TaV3Ir2Co4 (Cmmm, orthorhombic) was studied in DFT-r2SCAN, where its density of states within about 0.4 eV of the Fermi energy equals 0.902 states/eV per atom.

InCo4NiSe8 (F-43m, cubic) was studied in optB88-vdW, where its density of states within about 0.4 eV of the Fermi energy equals 0.525 states/eV per atom.